Simulation summary

formula	symmetry	case	measured	theory	remark	result
VGeSi	I4mm, #107	-	-	PBEsol	-	C13 85.66 GPa; C33 343.9 GPa; C44 178.3 GPa; Poisson's ratio νH in the Hill approximation 0.192; aggregate compressional wave velocity VP 7.298 km s⁻¹; vt (polycrystal) 4.504 km s⁻¹
CdLu3N	Pm-3m	-	-	HISS	-	computed band gap 0.0 eV
2H-molybdenum ditelluride	-	(0001) biaxial strain, ε = -2%	-	PBEsol+DMFT	-	highest long-lived on-site d-electron moment in the paramagnetic (PM) phase 0.000 Bohr magnetons; largest instantaneous d-electron local moment 1.776 Bohr magnetons
tetragonal lead titanate	-	+2.25% [001]/[100] shear strain	-	HSE06	-	computed Eg^dir 4.003 eV
La2Zn2GeIn	Amm2, #38	-	-	MACE-MPA-0 (machine-learned potential)	doubtful: it relaxed to a cell whose proportions differ from the given one's by over 8%	maximum phonon frequency at Γ (simulation cell) 199.7 cm⁻¹
SnNiPd	P4/nmm, #129	-	-	PBEsol	-	density of states within about 0.2 eV of the Fermi energy 0.265 states/eV per atom
Mo2Ti3	R-3m, #166	(0001) biaxial strain, ε = +1%	-	HISS	-	computed band gap 0.0 eV
PdBaP	P6_3/mmc, #194	-	-	r2SCAN	-	mean atomic volume 24 A^3/atom
Ir2Co2Sb4TeSe3	P1, #1	-	-	vdW-DF	-	computed band gap 0.5 eV
Ta2NiAl3	P63/mmc	at 5 GPa	-	HSE06	-	density of states within about 0.4 eV of the Fermi energy 0.284 states/eV per atom
silver aluminum selenide	P4_2/m, #84	-	AgAlSe2 (chalcopyrite, I-42d): band gap = 2.55 eV	DSH	-	computed Eg^dir 4.570 eV
Cu4RhW	F-43m, #216	-	-	LDA	-	mean atomic volume 12 A^3/atom